When C substituting for N in V3Ga2N in P4132 (25% C) is calculated with r2SCAN meta-GGA, the a is 6.569 Å, the doped-site bond distance d_avg, averaged over the 6 nearest neighbours is 2.069 Å and the relative change in volume per atom is 0.526 %.
When FrRb2Ag3As2 in R-3m is calculated with r2SCAN meta-GGA, the a is 6.269 Å and the c is 22.07 Å.
When CrYLaN4 in No. 11 is calculated with DFT (PBEsol), the compression modulus is 110 GPa.
When the TlY2RbS4(11-20) surface in No. 187 (4.0 Å film) is calculated with MACE-MPA-0 (machine-learned potential), the E_surf is 0.42 J m⁻².
When a (110)-cut slab of Sn2Au3Sb (about 13 Å thick (on the ordered crystal's own axes), with In for the outermost Sn) is calculated with r2SCAN meta-GGA, the computed band gap is 0.00 eV.
When Cu2CoRu in No. 123 is calculated with r2SCAN meta-GGA, the net magnetic moment μ is 0.77 μ_B/atom.
We ran HSE06 hybrid DFT on a neutral vacancy on the La sublattice in CuLaCaSSe2 in No. 63 (36-atom cell, from the pure elements) (remark: doubtful: it includes the strain energy of another functional's geometry) and found that its formation energy is 8.91 eV.
When Re2TiS3Se3 in No. 8 is calculated with r2SCAN+D3(BJ) (remark: doubtful: the gap is so narrow that the bands may be inverted), the reciprocal of the direction-averaged inverse hole effective mass is 1.565 mₑ.
We ran PET-MAD-S 1.6 (machine-learned potential) on Pb8Pd7 in No. 10 and found that its atomic volume is 22.2 Å3/atom.
We ran PET-MAD-S 1.6 (machine-learned potential) on Sc3Au2Ga4 in C2/m and found that its formation energy per atom is -0.76 eV per atom.
We ran PET-OMat-S (machine-learned potential) on a neutral vacancy on the As sublattice (site 8 of 8) in Al4GaIn3As8 in No. 6 (32-atom cell, from the pure elements) and found that its formation energy is 2.53 eV.
When a neutral B interstitial defect in Ga3MgBa in No. 119 (25-atom cell) is calculated with r2SCAN+SOC, the DOS within ~0.4 eV of E_F is 0.336 states/eV per atom.
When the Mo4Ta5Hf(101) surface in No. 123 (12.6 Å film) is calculated with r2SCAN meta-GGA, the DOS within ~0.2 eV of E_F is 0.935 states/eV per atom.
When Be substituting for Pt (site 2 of 2) in D024 TiPt3 in P63/mmc (1 in 24) is calculated with DFT (PBEsol), the DOS within ~0.4 eV of E_F is 0.578 states/eV per atom.
When the SnTa5(010) surface in No. 65 (13.7 Å film) is calculated with r2SCAN+SOC, the E_surf is 3.14 J m⁻².
When As2Sb2TeSe2 in No. 6 is calculated with rVV10, the atomic volume is 28.1 Å3/atom.
When the GaZnPdCa(11-20) surface in No. 160 (6.5 Å film) is calculated with r2SCAN meta-GGA, the mean nearest-neighbor separation is 2.612 Å, the distance between the top and bottom atomic planes of the slab is 4.896 Å and the minimum nearest-neighbour distance is 2.490 Å.
We ran DFT-LDA on a neutral vacancy on the In sublattice in Ga3In2Sb5 in No. 119 (30-atom cell) and found that its computed energy gap between occupied and unoccupied states is 0.000 eV.
When Na incorporated on the Sr sublattice (14-fold site) in Bi2Sr5O2 in No. 123 (1 in 20) is calculated with DFT (PBEsol), the ΔE_sub is 1.98 eV.
We ran r2SCAN meta-GGA on MnHf6P2 in No. 189 and found that its DOS within ~0.4 eV of E_F is 0.640 states/eV per atom, its spin polarization near the Fermi level is 0.07 % and its highest spin moment of any atom is 1.853 μ_B.
We ran r2SCAN meta-GGA on Y incorporated on the Mo sublattice in D019 Ir3Mo (1 in 6) and found that its ΔE_sub is -0.51 eV.
We ran SCAN+rVV10 on a neutral Te-on-Mo antisite in MoWS3Te in No. 160 (54-atom cell, from the pure elements) (remark: doubtful: it includes the strain energy of another functional's geometry) and found that its formation energy is 5.25 eV.
When C substituting for N (site 1 of 2) in Ti4GeN3 in P63/mmc (16.7% C) is calculated with HSE06 hybrid DFT, the DOS within ~0.4 eV of E_F is 0.314 states/eV per atom.
We ran HSE06 hybrid DFT on CoCrTi2 in No. 123 and found that its DOS within ~0.2 eV of E_F is 0.609 states/eV per atom and its average band velocity magnitude at E_F is 3.986 10⁵ m/s.
We ran r2SCAN+rVV10 on Sc incorporated on the Ti sublattice in NiAs-type TiSe in No. 194 (1 in 18) and found that its ΔE_sub is -0.90 eV.
When In incorporated on the Mo sublattice in Al5Mo in No. 167 (1 in 8) is calculated with r2SCAN+SOC, the DOS within ~0.4 eV of E_F is 0.330 states/eV per atom.
We ran HSE06+D3(BJ) on Ga substituting for Sb in Sb2Se2Te in R-3m (1 in 26) and found that its ΔE_sub is -0.29 eV.
We ran DFT (PBEsol) on the ZnPt2RhSc4(10-10) surface in No. 166 (4.0 Å film) and found that its E_surf is 1.60 J m⁻².
We ran r2SCAN+D3(BJ) on an isolated sheet of CoAsO4 in No. 12 (2 layers) and found that its electron effective mass m* is 0.87 mₑ.
We ran r2SCAN meta-GGA on a (11-20)-cut slab of VCrRbCl6 (about 9 Å thick) and found that its electron affinity (EA) is 5.17 eV.
We ran r2SCAN+rVV10 on ScSbSe2Te in No. 8 and found that its atomic volume is 27.6 Å3/atom.
We ran r2SCAN+rVV10 on Co3Fe4 in No. 166 and found that its atomic volume is 11.3 Å3/atom.